{"formula": "O atom loss from gas-phase AsOBr₂⁻ to give AsBr₂⁻", "xc": "ωB97M-V//ωB97X-D3(BJ)", "remark": "not checked against measurements; a ground state's spin is unsure", "dissociation energy at 0 K [eV]": 5.58}
{"formula": "gas-phase dissociation Sr(allyl)2⁻ → Sr(allyl) + allyl⁻", "xc": "ωB97M-V//ωB97X-D3(BJ)", "remark": "not checked against measurements", "dissociation energy at 0 K [eV]": 2.32}